DFT results

HISS run on CaCu2Ga4Y (space group Amm2) finished: density of states within about 0.2 eV of the Fermi energy = 0.230 states/eV per atom
r2SCAN run on AuBa4Zn (space group P4/mmm) finished: density of states within about 0.2 eV of the Fermi energy = 1.068 states/eV per atom